Computed values

Calculations on Cd5PbSe6 (space group C2/m, #12) with HSE06 hybrid DFT (remark: doubtful: it includes the strain energy of another functional's geometry) yield an excess enthalpy over a mechanical mixture of Fm-3m PbSe and Fm-3m CdSe of -35.58 meV per atom.